| crystal | symmetry | method | remark | highest Γ-point phonon frequency [1/cm] |
|---|---|---|---|---|
| GaO6PS | P312 | r²SCAN | without LO-TO splitting | 708 |